Computed values

When B on C's site next to interstitial C in 4H-SiC in P63mc (4H polytype, charge -1, Cs symmetry, local vibrational mode: the highest of 3 found about its light atoms, shared by the defect's C and B) is calculated with r²SCAN, the isotopic shift Δν in the harmonic approximation (¹⁰B relative to ¹¹B at the B atom of the defect) is 37.8 cm-1 and the ¹²C→¹³C isotope shift of the harmonic frequency for the defect's C atom is -21.7 cm-1. We ran r²SCAN on a pair made of a substitutional As impurity and a C interstitial defect in diamond cubic silicon in #227 (charge -1, Cs symmetry, local vibrational mode: the 2nd highest of 2, mainly a stretch of As-C) and found that its ¹²C→¹³C isotope shift of the harmonic frequency for the defect's C atom is -25.1 cm-1. We ran r²SCAN on Li on Zn's site next to interstitial H in wurtzite ZnO in P63mc (charge 0, C3v symmetry, local vibrational mode: the 2nd highest of 5, a bend or wag of H across its bond to O, 2-fold degenerate) and found that its Δω_harm (⁷Li → ⁶Li at the defect) is 9.6 cm-1. When P incorporated on the Ga sublattice in β-gallium oxide (charge +2, at a 4-fold site of Ga, Cs symmetry, local vibrational mode: the 3rd highest of 4) is calculated with r²SCAN (remark: its lab check passed, but had no case like this), the ¹⁶O → ¹⁸O isotope shift of the harmonic frequency for an O atom 1.55 Å from the defect P atom is -12.8 cm-1. We ran r²SCAN on a pair made of Be incorporated on the Ga sublattice and O incorporated on the N sublattice in wurtzite gallium nitride (charge 0, C3v symmetry, local vibrational mode: the 4th highest of 4, shared by the defect's Be and O, in a phonon gap) (remark: its lab check passed, but had no case like this) and found that its ν_harm(¹⁸O) − ν_harm(¹⁶O) for isotopic substitution of the defect O is -5.1 cm-1. We ran r²SCAN on a pair made of Si incorporated on the Hf sublattice and Zr incorporated on the Hf sublattice in m-hafnium oxide (charge 0, C1 symmetry, local vibrational mode: the highest of 2, mainly a stretch of O-Si) (remark: its lab check passed, but had no case like this; the structure may be metastable in r2SCAN) and found that its ²⁸Si→³⁰Si isotope shift of the harmonic frequency for the defect's Si atom is -5.2 cm-1 and its ¹⁶O → ¹⁸O isotope shift of the harmonic frequency for an O atom 1.64 Å from the defect Si atom is -38.7 cm-1. When N incorporated on the O sublattice in HZO (HfZrO4) in #7 (polar orthorhombic phase, Hf and Zr in alternate (001) planes, charge +3, at a 3-fold site of O, C1 symmetry, local vibrational mode: the 2nd highest of 2, mainly a stretch of O-N) is calculated with r²SCAN (remark: its lab check passed, but had no case like this; the structure may be metastable in r2SCAN; may lie within the host's longitudinal optical band), the ν_harm(¹⁵N) − ν_harm(¹⁴N) for isotopic substitution of the defect N is -16.5 cm-1 and the ¹⁶O → ¹⁸O isotope shift of the harmonic frequency for an O atom 1.46 Å from the defect N atom is -12.0 cm-1. We ran r²SCAN on O on F's site next to interstitial H in CaF2 in Fm-3m (charge 0, C3v symmetry, local vibrational mode: the 2nd highest of 2, a bend or wag of H across its bond to O, 2-fold degenerate) and found that its harmonic frequency shift on replacing the defect's hydrogen with deuterium is -220.4 cm-1 and its H/D wavenumber ratio in the harmonic approximation on deuteration of the defect is 1.378. We ran r²SCAN on a pair made of F incorporated on the O sublattice and antisite N on the O sublattice in sinoite (disilicon dinitride oxide) (charge 0, Cs symmetry, local vibrational mode: the 2nd highest of 2, in a phonon gap) (remark: its lab check passed, but had no case like this; may lie within the host's longitudinal optical band) and found that its ν_harm(¹⁵N) − ν_harm(¹⁴N) for isotopic substitution of the defect N is -3.7 cm-1. When a vacancy of Hf next to interstitial H in HfSiO4 in I41/amd (charge -1, C1 symmetry, local vibrational mode: the 3rd highest of 3 found about its light atoms, in a phonon gap) is calculated with r²SCAN (remark: its lab check passed, but had no case like this; further local modes may be missing; may lie within the host's longitudinal optical band), the ν_harm(¹⁸O) − ν_harm(¹⁶O) for isotopic substitution of the defect O is -7.6 cm-1. We ran r²SCAN on a pair made of N incorporated on the O sublattice and a vacancy on the O sublattice in IGZO (InGaZnO4) in #10 (Ga and Zn ordered in rows, charge +1, Cs symmetry, local vibrational mode: the only one) (remark: its lab check passed, but had no case like this) and found that its ν_harm(¹⁵N) − ν_harm(¹⁴N) for isotopic substitution of the defect N is -23.1 cm-1. When a native O interstitial in sapphire (alumina) (charge +1, C1 symmetry, local vibrational mode: the only one, mainly a stretch of O-O) is calculated with r²SCAN (remark: its lab check passed, but had no case like this), the ν_harm(¹⁸O) − ν_harm(¹⁶O) for isotopic substitution of the defect O is -29.8 cm-1 and the Δω_harm (¹⁶O → ¹⁸O, one O at 1.36 Å from the defect O) is -28.2 cm-1. We ran r²SCAN on a pair made of a vacancy on the Al sublattice and a H interstitial defect in 2H-aluminum nitride (charge -2, Cs symmetry, local vibrational mode: the highest of 3, mainly a stretch of N-H) and found that its harmonic frequency shift on replacing the defect's hydrogen with deuterium is -870.2 cm-1, its H/D wavenumber ratio in the harmonic approximation on deuteration of the defect is 1.369 and its isotopic shift in harmonic frequency on replacing ¹⁴N with ¹⁵N at a site 1.03 Å from the defect's H is -6.9 cm-1. We ran r²SCAN on a H interstitial defect in CuAu-I ordered GaInAs2 in #115 (In and Ga in alternate (001) planes (the real alloy is mostly random), charge +1, Cs symmetry, local vibrational mode: the highest of 3, mainly a stretch of As-H) (remark: rough, as the stretch pulls hard on its neighbours) and found that its harmonic frequency shift on replacing the defect's hydrogen with deuterium is -579.7 cm-1 and its H/D wavenumber ratio in the harmonic approximation on deuteration of the defect is 1.406. We ran r²SCAN on a pair made of C incorporated on the Si sublattice and F incorporated on the O sublattice in α-quartz silica (charge 0, C1 symmetry, local vibrational mode: the 2nd highest of 4, mainly a stretch of Si-F, in a phonon gap) (remark: its lab check passed, but had no case like this) and found that its isotopic shift Δν in the harmonic approximation (³⁰Si relative to ²⁸Si at a site 1.58 Å from the F of the defect) is -13.2 cm-1. We ran r²SCAN on a pair made of Al incorporated on the Y sublattice and Zr incorporated on the Y sublattice in C-type yttrium oxide (charge -1, C1 symmetry, local vibrational mode: the only one found about its light atoms, mainly a stretch of O-Al) (remark: its lab check passed, but had no case like this; the structure may be metastable in r2SCAN) and found that its ¹⁶O → ¹⁸O isotope shift of the harmonic frequency for an O atom 1.82 Å from the defect Al atom is -15.7 cm-1. We ran r²SCAN on interstitial C in monoclinic ZrO2 in P21/c (charge +2, C1 symmetry, local vibrational mode: the 3rd highest of 3) (remark: its lab check passed, but had no case like this; may lie within the host's longitudinal optical band) and found that its ¹²C→¹³C isotope shift of the harmonic frequency for the defect's C atom is -3.8 cm-1. When a H interstitial defect in rock-salt magnesium oxide (charge -1, Td symmetry, local vibrational mode: the only one, 3-fold degenerate) is calculated with r²SCAN, the harmonic frequency shift on replacing the defect's hydrogen with deuterium is -487.8 cm-1 and the H/D wavenumber ratio in the harmonic approximation on deuteration of the defect is 1.391. We ran r²SCAN on a pair made of a substitutional N impurity and a substitutional Si impurity in diamond-cubic germanium in #227 (at the measured lattice, charge 0, Cs symmetry, local vibrational mode: the 5th highest of 5) and found that its ν_harm(¹⁵N) − ν_harm(¹⁴N) for isotopic substitution of the defect N is -1.9 cm-1 and its ²⁸Si→³⁰Si isotope shift of the harmonic frequency for the defect's Si atom is -6.3 cm-1. We ran r²SCAN on C incorporated on the Si sublattice in beta-silicon nitride (charge -2, C1 symmetry, local vibrational mode: the highest of 2 found about its light atoms, mainly a stretch of N-C, in a phonon gap) (remark: its lab check passed, but had no case like this; the defect has a further local mode, which wasn't calculated) and found that its ¹²C→¹³C isotope shift of the harmonic frequency for the defect's C atom is -4.0 cm-1 and its isotopic shift in harmonic frequency on replacing ¹⁴N with ¹⁵N at a site 1.53 Å from the defect's C is -8.5 cm-1. When a pair made of a H interstitial defect and a H interstitial defect in cuprous oxide (Cu2O) in #224 (charge 0, C1 symmetry, local vibrational mode: the 4th highest of 6 found about its light atoms, a bend or wag of H across its bond to O) is calculated with r²SCAN (remark: the structure may be metastable in r2SCAN; the defect has a further local mode, which wasn't calculated), the ¹⁶O → ¹⁸O isotope shift of the harmonic frequency for an O atom 0.98 Å from the defect H atom is -2.3 cm-1. We ran r²SCAN on a pair made of Al incorporated on the In sublattice and a H interstitial defect in bixbyite indium oxide in #206 (charge +1, C1 symmetry, local vibrational mode: the 2nd highest of 4, a bend or wag of H across its bond to O) and found that its harmonic frequency shift on replacing the defect's hydrogen with deuterium is -269.0 cm-1 and its H/D wavenumber ratio in the harmonic approximation on deuteration of the defect is 1.374. When a pair made of a substitutional Be impurity and a H interstitial defect in cubic diamond (carbon) (charge -1, Cs symmetry, local vibrational mode: the highest of 3) is calculated with r²SCAN, the harmonic frequency shift on replacing the defect's hydrogen with deuterium is -761.9 cm-1 and the H/D wavenumber ratio in the harmonic approximation on deuteration of the defect is 1.364.